{"formula": "rhombohedral InF3(10-14)/tetragonal ZnP2(001) heterojunction", "xc": "r2SCAN+rVV10 with HSE06 band edges", "barrier height for holes going from the film to the substrate [eV]": -4.51, "barrier height for electrons going from the substrate to the film [eV]": -0.198}
{"formula": "cubic FeCo(110)/rhombohedral B(11-20) interface, lattice match 2", "xc": "r2SCAN+rVV10", "shortest film–substrate distance [Å]": 2.01, "interface dipole potential [eV]": 0.785}
{"formula": "Pnma LaInO3(100) on Amm2 BaTiO3(010)", "xc": "r2SCAN+rVV10", "ideal work of separation (W_sep) [J/m^2]": 2.56, "shortest film–substrate distance [Å]": 2.04, "interface dipole potential [eV]": -0.0897}
{"formula": "amorphous SiO2/HfO2 with a mixed-oxide dipole layer (50% Ba, 50% Ho)", "xc": "DFT-r2SCAN", "remark": "a learned potential made the glass", "change in thickness on adding the layer [Å]": 2.82, "energy difference ΔE per cation relative to the parent oxide crystal [eV]": -0.800}
{"formula": "cubic In2O3(110)/antifluorite Na2Te(110) interface", "xc": "r2SCAN+rVV10", "ideal work of separation (W_sep) [J/m^2]": 1.14, "shortest film–substrate distance [Å]": 2.24, "interface dipole potential [eV]": 0.265}
{"formula": "hexagonal Hf5Ge3(10-10)/cubic AlP(110) interface", "xc": "r2SCAN+rVV10", "remark": "this method failed a lab check: work of separation", "ideal work of separation (W_sep) [J/m^2]": 2.62}
{"formula": "cuprite Cu2O(110)/cubic La2Hf2O7(110) interface", "xc": "r2SCAN+rVV10", "ideal work of separation (W_sep) [J/m^2]": 1.33, "shortest film–substrate distance [Å]": 1.80, "interface dipole potential [eV]": 1.45}
{"formula": "Pnma CaZrO3(010) on I4/mmm Ca4P2O(110)", "xc": "r2SCAN+rVV10", "ideal work of separation (W_sep) [J/m^2]": 1.36, "shortest film–substrate distance [Å]": 2.14, "interface dipole potential [eV]": 1.17}
{"formula": "L21 AlZrCo2", "observed": "saturation moment per atom 0.15 μB (L2_1)", "xc": "DFT-r2SCAN", "net spin moment [μ_B/atom]": 0.00}
{"formula": "trigonal La2O3(01-11)/orthorhombic MgTe2O5(010) interface", "xc": "r2SCAN+rVV10", "ideal work of separation (W_sep) [J/m^2]": 1.04, "shortest film–substrate distance [Å]": 2.03, "interface dipole potential [eV]": -1.68}
{"formula": "Y3CuGeS7", "sg": "P63", "xc": "DFT-r2SCAN", "bulk modulus B [GPa]": 66}
{"formula": "Rh(001) deposited on ZnF2(100)", "xc": "r2SCAN+rVV10", "interface distance d_int [Å]": 1.73}
{"formula": "Be3Ga8GeSi2B2As16", "sg": "P-4", "xc": "G0W0 from r2SCAN (with r2SCAN's spin-orbit coupling added)", "calculated Eg^dir (G0W0+SOC) [eV]": 1.65, "lowest direct bandgap relative to the fundamental bandgap (one-shot GW with spin-orbit interaction) [eV]": 0.00}
{"formula": "I41/amd TiO2(112) on Pnma Sb2S3(100)", "xc": "r2SCAN+rVV10", "ideal work of separation (W_sep) [J/m^2]": 0.238, "shortest film–substrate distance [Å]": 2.52, "interface dipole potential [eV]": 0.379}
{"formula": "Ru4YSi2", "sg": "P4_2/mnm, #136", "xc": "DFT-r2SCAN", "cell volume per atom [Å³ per atom]": 15.3}
{"formula": "R-3c Al2O3(0001) on R-3m NiCl2(0001)", "xc": "r2SCAN+rVV10", "ideal work of separation (W_sep) [J/m^2]": 0.381, "shortest film–substrate distance [Å]": 2.67, "interface dipole potential [eV]": 0.406}